DFT results

harmonic transition-state theory on rev-vdW-DF2 gives the bond-breaking step HCOOH* → COOH* + hydrogen adatom on molybdenum (321) with a preadsorbed CH₂CHCH₂ density of 2.7 nm⁻² (1.11 nm² cell) (remark: this method missed its lab check on clean surfaces' barriers; the barrier may be too high, as the path starts above the reactants' lowest state; any barrier to entering the layer is left out) a log10 of the reactive uptake coefficient at 300 °C, excluding site blocking by the layer of 0.0.